DFT results

α-titanium; DFT (PBE); resistivity times mean free path, ρλ (in the basal plane) 12.47 10⁻¹⁶ Ω m²; resistivity times mean free path, ρλ (along c) 9.814 10⁻¹⁶ Ω m²
NbMoRhAl (P4mm, tetragonal); DFT (PBEsol); resistivity times mean free path, ρλ (in the basal plane) 8.576 10⁻¹⁶ Ω m²; resistivity times mean free path, ρλ (along c) 15.12 10⁻¹⁶ Ω m²
gamma-titanium monoaluminide; AM05; resistivity times mean free path, ρλ (in the basal plane) 8.023 10⁻¹⁶ Ω m²; resistivity times mean free path, ρλ (along c) 10.06 10⁻¹⁶ Ω m²
Al2NP (R-3m, rhombohedral); RPBE; resistivity times mean free path, ρλ (in the basal plane) 12.02 10⁻¹⁶ Ω m²; resistivity times mean free path, ρλ (along c) 21.83 10⁻¹⁶ Ω m²
O3-NaTiO2; DFT (PBEsol); resistivity times mean free path, ρλ (in the basal plane) 8.271 10⁻¹⁶ Ω m²; resistivity times mean free path, ρλ (along c) 203.0 10⁻¹⁶ Ω m²
VZrC2 (R-3m, rhombohedral); r2SCAN meta-GGA; resistivity times mean free path, ρλ (in the basal plane) 12.94 10⁻¹⁶ Ω m²; resistivity times mean free path, ρλ (along c) 8.890 10⁻¹⁶ Ω m²
bct elemental tin (I4/mmm, tetragonal); DFT (PBEsol); resistivity times mean free path, ρλ (in the basal plane) 5.683 10⁻¹⁶ Ω m²; resistivity times mean free path, ρλ (along c) 6.581 10⁻¹⁶ Ω m²
L12 scandium trialuminide, +1.6% biaxial strain in the (111) plane; r2SCAN meta-GGA; resistivity times mean free path, ρλ (in the basal plane) 13.24 10⁻¹⁶ Ω m²; resistivity times mean free path, ρλ (along c) 13.50 10⁻¹⁶ Ω m²; energy relative to the unstrained cell 5.672 meV/atom; mean in-plane stress, positive in tension 3.289 GPa
RuAl (P3m1); r2SCAN meta-GGA; resistivity times mean free path, ρλ (in the basal plane) 10.78 10⁻¹⁶ Ω m²; resistivity times mean free path, ρλ (along c) 23.34 10⁻¹⁶ Ω m²
TiNbRu2 (P4/mmm, tetragonal); r2SCAN meta-GGA; resistivity times mean free path, ρλ (in the basal plane) 9.720 10⁻¹⁶ Ω m²; resistivity times mean free path, ρλ (along c) 13.79 10⁻¹⁶ Ω m²
B11 TiCu; DFT (PBEsol); resistivity times mean free path, ρλ (in the basal plane) 9.465 10⁻¹⁶ Ω m²; resistivity times mean free path, ρλ (along c) 13.54 10⁻¹⁶ Ω m²
rock-salt scandium monosulphide, +2% biaxial strain in the (111) plane; DFT (PBE); resistivity times mean free path, ρλ (in the basal plane) 8.907 10⁻¹⁶ Ω m²; resistivity times mean free path, ρλ (along c) 8.748 10⁻¹⁶ Ω m²
iridium, +3% biaxial strain in the (001) plane, other dimensions held; DFT-LDA; resistivity times mean free path, ρλ (in the basal plane) 3.690 10⁻¹⁶ Ω m²; resistivity times mean free path, ρλ (along c) 3.942 10⁻¹⁶ Ω m²; energy relative to the unstrained cell 65.90 meV/atom; mean in-plane stress, positive in tension 23.57 GPa
face-centered tetragonal indium metal; WC; resistivity times mean free path, ρλ (in the basal plane) 6.912 10⁻¹⁶ Ω m²; resistivity times mean free path, ρλ (along c) 7.654 10⁻¹⁶ Ω m²
Ru2CuNi (P3m1, trigonal), on the lattice of Ru2IrNi; DFT (PBEsol); resistivity times mean free path, ρλ (in the basal plane) 6.567 10⁻¹⁶ Ω m²; resistivity times mean free path, ρλ (along c) 9.598 10⁻¹⁶ Ω m²
fluorite-type lutetium dihydride (Fm-3m, cubic), +2.25% biaxial strain in the (001) plane, other dimensions held; DFT (PBEsol); resistivity times mean free path, ρλ (in the basal plane) 14.02 10⁻¹⁶ Ω m²; resistivity times mean free path, ρλ (along c) 14.47 10⁻¹⁶ Ω m²; energy relative to the unstrained cell 6.977 meV/atom; mean in-plane stress, positive in tension 4.627 GPa
fluorite-type CoSi2 (Fm-3m), -0.75% uniaxial strain along [001]; DFT (PBEsol); resistivity times mean free path, ρλ (in the basal plane) 9.147 10⁻¹⁶ Ω m²; resistivity times mean free path, ρλ (along c) 9.403 10⁻¹⁶ Ω m²; energy relative to the unstrained cell 0.323 meV/atom; uniaxial stress, positive in tension -1.123 GPa
AgCuAl2 (P3m1, trigonal); DFT (PBEsol); resistivity times mean free path, ρλ (in the basal plane) 10.75 10⁻¹⁶ Ω m²; resistivity times mean free path, ρλ (along c) 11.99 10⁻¹⁶ Ω m²; Poisson's ratio (Hill average) 0.371; longitudinal speed of sound in a polycrystal 4.875 km/s; transverse speed of sound in a polycrystal 2.209 km/s; elastic Debye temperature 300.9 K
rock-salt LaS (Fm-3m), +2% biaxial strain in the (001) plane, other dimensions held; r2SCAN meta-GGA; resistivity times mean free path, ρλ (in the basal plane) 12.06 10⁻¹⁶ Ω m²; resistivity times mean free path, ρλ (along c) 11.00 10⁻¹⁶ Ω m²; energy relative to the unstrained cell 13.60 meV/atom; mean in-plane stress, positive in tension 4.000 GPa
TaNbC2 (P-6m2); r2SCAN meta-GGA; resistivity times mean free path, ρλ (in the basal plane) 11.22 10⁻¹⁶ Ω m²; resistivity times mean free path, ρλ (along c) 6.528 10⁻¹⁶ Ω m²
CV2 (P-3m1, trigonal); DFT (PBEsol); resistivity times mean free path, ρλ (in the basal plane) 24.52 10⁻¹⁶ Ω m²; resistivity times mean free path, ρλ (along c) 21.87 10⁻¹⁶ Ω m²
PtCu3 (Pm-3m), -1.2% uniaxial strain along [001]; r2SCAN meta-GGA; resistivity times mean free path, ρλ (in the basal plane) 8.702 10⁻¹⁶ Ω m²; resistivity times mean free path, ρλ (along c) 8.464 10⁻¹⁶ Ω m²; energy relative to the unstrained cell 0.474 meV/atom; uniaxial stress, positive in tension -1.012 GPa
elemental silver, +1.5% biaxial strain in the (001) plane; WC; resistivity times mean free path, ρλ (in the basal plane) 8.332 10⁻¹⁶ Ω m²; resistivity times mean free path, ρλ (along c) 8.446 10⁻¹⁶ Ω m²
breithauptite (nickel monoantimonide) (P63/mmc, hexagonal); DFT (PBEsol); resistivity times mean free path, ρλ (in the basal plane) 9.508 10⁻¹⁶ Ω m²; resistivity times mean free path, ρλ (along c) 10.20 10⁻¹⁶ Ω m²
molybdenum monophosphide (P-6m2, hexagonal); r2SCAN meta-GGA; resistivity times mean free path, ρλ (in the basal plane) 12.86 10⁻¹⁶ Ω m²; resistivity times mean free path, ρλ (along c) 9.096 10⁻¹⁶ Ω m²
WGe (P-6m2, hexagonal); DFT (PBE); resistivity times mean free path, ρλ (in the basal plane) 29.04 10⁻¹⁶ Ω m²; resistivity times mean free path, ρλ (along c) 14.63 10⁻¹⁶ Ω m²
TaVWC2 (R3m, rhombohedral); r2SCAN meta-GGA; resistivity times mean free path, ρλ (in the basal plane) 8.942 10⁻¹⁶ Ω m²; resistivity times mean free path, ρλ (along c) 6.418 10⁻¹⁶ Ω m²; Poisson's ratio (Hill average) 0.278; longitudinal speed of sound in a polycrystal 6.290 km/s; transverse speed of sound in a polycrystal 3.490 km/s; elastic Debye temperature 513.6 K
Y2C (R-3m); DFT (PBEsol); resistivity times mean free path, ρλ (in the basal plane) 14.11 10⁻¹⁶ Ω m²; resistivity times mean free path, ρλ (along c) 33.20 10⁻¹⁶ Ω m²
ordered W0.25Mo0.75 (P4/mmm, tetragonal); DFT (PBEsol); resistivity times mean free path, ρλ (in the basal plane) 6.626 10⁻¹⁶ Ω m²; resistivity times mean free path, ρλ (along c) 6.890 10⁻¹⁶ Ω m²
Ta2WRu (P4/mmm, tetragonal); r2SCAN meta-GGA; resistivity times mean free path, ρλ (in the basal plane) 18.23 10⁻¹⁶ Ω m²; resistivity times mean free path, ρλ (along c) 18.64 10⁻¹⁶ Ω m²; Poisson's ratio (Hill average) 0.318; longitudinal speed of sound in a polycrystal 5.001 km/s; transverse speed of sound in a polycrystal 2.582 km/s; elastic Debye temperature 339.7 K
MgPd3 (I4/mmm, tetragonal); r2SCAN meta-GGA; resistivity times mean free path, ρλ (in the basal plane) 16.18 10⁻¹⁶ Ω m²; resistivity times mean free path, ρλ (along c) 20.53 10⁻¹⁶ Ω m²
AgAl (I41/amd, tetragonal); DFT (PBEsol); resistivity times mean free path, ρλ (in the basal plane) 8.110 10⁻¹⁶ Ω m²; resistivity times mean free path, ρλ (along c) 9.436 10⁻¹⁶ Ω m²